Computed values

compound & case & functional & remark & defect passivation energy with a reservoir of Br$_{2}$ molecules and a mid-gap Fermi level in In$_{0.5}$Ga$_{0.5}$As (negative for an exothermic reaction) [eV] & defect passivation reaction energy from HBr evolving 1/2 H$_{2}$, exothermic negative, E$_{F}$ at midgap of In$_{0.5}$Ga$_{0.5}$As [eV] \\
\hline
As dangling bond (backed by one Al, one Ga and one In) with added Br near the interface of Al$_{2}$O$_{3}$ on As-terminated In$_{0.5}$Ga$_{0.5}$As(001) & In$_{0.5}$Ga$_{0.5}$As side of interface 2 with Al$_{2}$O$_{3}$ (lower In$_{0.5}$Ga$_{0.5}$As(001) face, As-terminated), distance 0.8 Å & HISS & one site in one model; the defect moves or rebonds away from this site; the site was built around H, so may be tight; a lower structure may be missing; the passivant doesn't stay bonded at the defect; not checked against measurements & -1.36 & -0.79 \\